DFT results

substrate-free film with 5 layers of cations cut parallel to (010) from a theta-phase Al2O3 crystal (C2/m), hkl relative to a 11.8 Å × 2.9 Å × 5.6 Å cell, unpassivated by r²SCAN+rVV10 (remark: not checked against measurements; it may have no barrier to the lower form; only metastable) => in-plane surface stress τ in the direction of the 5.61 Å cell vector (positive in tension) -1.38 N/m, surface stress perpendicular to the 5.61 Å cell edge (tensile positive) 0.82 N/m, shear surface stress abs(f12) (axis 1 along the 5.61 Å lattice vector) 0.12 N/m